Computed values

crystal & case & theory & remark & base-10 logarithm of the reaction probability per incident gas molecule at 300 °C, if not blocked by the layer \\
\hline
the reaction Si2H6* → SiH3SiH2* + H* on Ir(211) precovered with 12.8 F per nm² & 1.09 nm² cell & harmonic transition-state theory on r2SCAN+rVV10//rev-vdW-DF2 & the same calculation in rev-vdW-DF2 missed its lab check on clean surfaces' barriers; the layer rearranges into a higher form than its reference, and a lower one may exist; the barrier may be too low, as DFT didn't follow the whole path; an earlier saddle may be higher & 0.0 \\
CH$_{3}$CH$_{2}$OH* → CH$_{2}$CH$_{2}$OH* + H* on Mo(110) already carrying 3.6 × 10¹⁴ PF$_{3}$/cm² & lateral cell area: 1.12 nm² & harmonic transition-state theory on RPBE//rev-vdW-DF2 & any barrier to entering the layer is left out & -10.3 \\